Simulation summary

1. monoclinic VMn2Se3 in Pm, Mn_i⁰ defect, 24-atom cell: rVV10 largest shift of a host atom 0.163 Å
2. tetragonal VNbMo2O10 in P4mm, C_i⁰ defect, 28-atom cell: PBEsol+DMFT largest lasting moment of a d shell in the paramagnet 0.696 μB, largest instantaneous moment of a d shell 1.590 μB
3. tetragonal Sr3AsClBr2 in P4/mmm, Cl_i⁰ defect, 28-atom cell, from the pure elements: r²SCAN defect formation energy -1.36 eV
4. monoclinic Rb2Se5 in C2/m, (010) slab, 21.2 Å film: WC computed band gap 0.53 eV